Calculated properties

At the r2SCAN meta-GGA level, SrTeI (space group P4/nmm) shows a formation energy per atom of -1.60 eV atom⁻¹.

According to DFT (PBE), monoclinic Y2Al3Si2 (space group C2/m) has a magnetic moment per atom of 0.00 μ_B/atom.

At the r2SCAN linear response level, SrCoH3 (space group Pm-3m) shows a magnon band width W_mag (linear-response method) of 151 meV, a linear-response Curie–Weiss temperature ΘCW of -861 K and a magnon velocity from linear response of 45.3 km/s.

According to r2SCAN+rVV10, hexagonal LiSrAs (space group P6_3/mmc) has a volumetric mass density of 4.00 g/cm^3, a ΔE vs. competing phases of -68 meV per atom and a cohesive energy of 3.42 eV atom⁻¹.

At the r2SCAN meta-GGA level, orthorhombic MnFeNiH3 (space group Cmmm) shows a formation energy per atom of -0.01 eV atom⁻¹.

According to r2SCAN+rVV10, orthorhombic In4As2Se3 (space group Imm2) has a magnetic moment per atom of 0.00 μ_B/atom.

According to r2SCAN meta-GGA, monoclinic CuMn2F6 (space group C2/m) has a maximum local magnetic moment of 4.11 Bohr magnetons, a μ0M of 0.96 T and an energy of the lowest non-ferromagnetic order relative to the ferromagnetic state of 10.1 meV per magnetic atom.

According to r2SCAN meta-GGA, SmTiO3 (space group Pnma) has a formation energy per atom of -3.50 eV atom⁻¹.

At the r2SCAN meta-GGA level, orthorhombic K2Be3Se4 (space group Ibam) shows a magnetic moment per atom of 0.00 μ_B/atom.

According to r2SCAN meta-GGA, Li2VBr2Cl2 (space group Cmmm) has a volumetric mass density of 3.32 g/cm^3, a ΔE vs. competing phases of 10 meV per atom and a cohesive energy of 3.60 eV atom⁻¹.

At the DFT (PBEsol) level, tetragonal CeNi2GeP (space group I4mm) shows a ΔE(f → empty bands) in the Hubbard-I limit of 1.4 eV.

According to r2SCAN meta-GGA, orthorhombic CaPtIn4 (space group Cmcm) has a volumetric mass density of 8.14 g/cm^3, a ΔE vs. competing phases of 7 meV per atom, a cohesive energy of 3.49 eV atom⁻¹ and a N(EF) of 0.30 per eV per atom.

At the the RPA on formation and cohesion (on PBEsol's orbitals) level, hexagonal BaAlSi (space group P-6m2) shows an E_coh (RPA) of 3.57 eV atom⁻¹ and a formation energy in the random phase approximation of -0.46 eV atom⁻¹.

At the r2SCAN meta-GGA level, trigonal LiMgZrN2 (space group P3m1) shows a formation energy per atom of -1.09 eV atom⁻¹.

At the r2SCAN meta-GGA level, YInSnCl6 (space group Pna21) shows a volumetric mass density of 3.04 g/cm^3, a ΔE vs. competing phases of 75 meV per atom and a cohesive energy of 3.67 eV atom⁻¹.

At the r2SCAN meta-GGA level, monoclinic PbCdOCl2 (space group C2/m) shows a calculated energy band gap of 3.18 eV.

In the lab, SiO2 (amorphous) shows a shear modulus of 32 GPa (293 K) and a Young's modulus of 73 GPa (bulk). At the r2SCAN meta-GGA level, cubic SiO2 (space group I-43m) shows a modulus of rigidity of 24 GPa and a modulus of elasticity in tension of 51 GPa.

According to r2SCAN meta-GGA, tetragonal HfCo8 (space group I4/mmm) has a V/N of 11.8 Å³ per atom.

At the r2SCAN+rVV10 level, K3CuZn2As3 (space group P-62m) shows a modulus of rigidity of 23 GPa and a modulus of elasticity in tension of 57 GPa.

At the r2SCAN meta-GGA level, orthorhombic Cr2PN3 (space group Cmc2_1) shows a formation energy per atom of -0.50 eV atom⁻¹.

In experiments on OsSbS (P21/c), the density is 10.35 g/cm³ (arsenopyrite type, 298 K, X-ray density). According to r2SCAN meta-GGA, monoclinic OsSbS (space group P2_1/c) has a volumetric mass density of 10.21 g/cm^3, a ΔE vs. competing phases of -56 meV per atom and a cohesive energy of 4.87 eV atom⁻¹.

At the r2SCAN meta-GGA level, rhombohedral Na3Mn3Ge2Te8 (space group R-3m) shows a formation energy per atom of -0.58 eV atom⁻¹.

According to r2SCAN meta-GGA, orthorhombic LaTaO4 (space group Cmcm) has a magnetic moment per atom of 0.00 μ_B/atom.

At the PBEsol+DMFT at 600 K with a fixed double counting level, Mn3Al (space group P21) (double counting: fixed, kelvin: 600) shows a magnetic-ion share of the DMFT DOS at the gap edge where that share is smaller (0 if gapless or if a wide band sets the gap) of 0.0 %.

At the r2SCAN meta-GGA level, hexagonal RuIr2B2 (space group P-6m2) shows a formation energy per atom of -0.20 eV atom⁻¹.

According to r2SCAN meta-GGA, tetragonal Fe8C (space group I4/mmm) has a maximum local magnetic moment of 3.02 Bohr magnetons, a μ0M of 2.34 T, an unsigned degree of spin polarisation at EF of 17 % and an energy of the lowest non-ferromagnetic order relative to the ferromagnetic state of 136 meV per magnetic atom.

At the r2SCAN+U+rVV10 level, LiVCl3 (space group P63/mmc) shows a V/N of 28.9 Å³ per atom.

At the r2SCAN meta-GGA level, tetragonal La2Ni2O5 (space group P4/mmm) shows a formation energy per atom of -2.47 eV atom⁻¹.

At the r2SCANh level, FeCrO3(PO4) (space group P1) shows a maximum local magnetic moment of 3.95 Bohr magnetons, a μ0M of 0.00 T and an energy of the lowest non-ferromagnetic order relative to the ferromagnetic state of -13 meV per magnetic atom.

According to r2SCAN meta-GGA, monoclinic LiBF4 (space group Cc) has a magnetic moment per atom of 0.00 μ_B/atom.

At the r2SCAN meta-GGA level, orthorhombic K2IrO3 (space group Immm) shows a volumetric mass density of 5.16 g/cm^3, a ΔE vs. competing phases of 13 meV per atom, a cohesive energy of 4.20 eV atom⁻¹ and a N(EF) of 0.18 per eV per atom.

At the r2SCAN meta-GGA level, tetragonal Be8SiAs4 (space group I-4m2) shows a volumetric mass density of 3.60 g/cm^3 and a cohesive energy of 3.64 eV atom⁻¹.